Calculations on the reaction AlH2(iPr-amd)* → AlH(iPr-amd)* + H* on Co(0001) (iPr-amd: N,N'-diisopropylacetamidinate) with RPBE//rev-vdW-DF2 (remark: this method puts whole depositions too far uphill) yield an energy of reaction with all species adsorbed separately of 0.86 eV.